Relaxed structures from a DFT study of gaseous TeMe(NHtBu); name: (tert-butylamido)(methyl)tellurium

They can include metastable forms and fragments. An ion may have rearranged or come apart. Learned potentials proposed many of the starting structures.

The neutral form of TeMe(NHtBu) (5 C, 13 H, 1 N and 1 Te atoms, singlet), relaxed in ωB97X-D3(BJ):
20
pbc="F F F"
Te -2.31 0.132 -0.658
C -2.623 -1.909 -0.191
H -3.527 -2.245 -0.719
H -2.766 -2.013 0.892
H -1.761 -2.503 -0.52
C 1.002 -0.772 -0.644
C 0.611 0.503 0.106
C 0.752 1.725 -0.814
C 1.509 0.675 1.338
N -0.767 0.343 0.619
H 2.039 -0.705 -1.008
H 0.346 -0.929 -1.515
H 0.916 -1.647 0.019
H 1.79 1.846 -1.162
H 0.107 1.617 -1.701
H 0.46 2.645 -0.282
H 1.23 1.58 1.903
H 2.565 0.777 1.041
H 1.413 -0.193 2.008
H -0.985 1.07 1.288

The cation of TeMe(NHtBu) (5 C, 13 H, 1 N and 1 Te atoms, charge +1, doublet), relaxed in ωB97X-D3(BJ):
20
pbc="F F F"
Te -2.097 0.838 0.236
C -3.038 -0.171 1.818
H -3.103 -1.242 1.583
H -4.049 0.25 1.908
H -2.48 0.005 2.748
C 0.497 1.162 -1.463
C 0.768 0.045 -0.458
C 1.936 0.409 0.468
C 1.025 -1.288 -1.174
N -0.433 -0.133 0.395
H -0.342 0.913 -2.134
H 1.381 1.309 -2.099
H 0.299 2.123 -0.96
H 1.745 1.358 0.991
H 2.106 -0.38 1.218
H 2.858 0.515 -0.122
H 1.93 -1.208 -1.793
H 0.18 -1.556 -1.826
H 1.184 -2.102 -0.449
H -0.366 -0.847 1.112

The anion of TeMe(NHtBu) (5 C, 13 H, 1 N and 1 Te atoms, charge -1, doublet), relaxed in ωB97X-D3(BJ):
20
pbc="F F F"
Te -2.669 0.137 -1.027
C -2.588 -1.888 -0.333
H -3.595 -2.33 -0.31
H -2.156 -1.855 0.677
H -1.943 -2.494 -0.986
C 0.942 -0.787 -0.571
C 0.598 0.488 0.212
C 0.711 1.704 -0.729
C 1.621 0.66 1.359
N -0.73 0.313 0.795
H 1.97 -0.754 -0.975
H 0.232 -0.909 -1.405
H 0.846 -1.665 0.088
H 1.732 1.814 -1.141
H -0.002 1.595 -1.56
H 0.46 2.633 -0.185
H 1.391 1.567 1.944
H 2.656 0.749 0.978
H 1.566 -0.204 2.04
H -1.041 1.227 1.129
